DFT results

1. As1 Bi1 In2 S6 (Cm, no. 8): DD-RSH-CAM with spin-orbit coupling calculated DD-RSH-CAM direct–fundamental gap difference Eg,dir − Eg 0.28 eV
2. half-Heusler YPtBi: r2SCAN+rVV10 formation enthalpy -1.2 eV/atom
3. B2 LaZn: r2SCAN+rVV10 B0 51 GPa
4. B3 Li1 N6 Sr4 (Im-3m, no. 229), neutral B-site vacancy: r2SCAN meta-GGA ΔM_tot per vacancy 1 μ_B
5. U3NbC4 (Pm-3m): optB86b-vdW formation enthalpy -0.3 eV/atom
6. Nb3SbTe3 (P63/m): r2SCAN meta-GGA formation enthalpy -0.5 eV/atom
7. B1 Cu3 Se4 (I-42m, no. 121): r2SCANh ρ_calc 5.81 g/cm³, formation energy ΔEcp relative to the most competing phases 0 meV per atom
8. In2 O1 Y5 (Pnma, no. 62): r2SCAN meta-GGA B0 62 GPa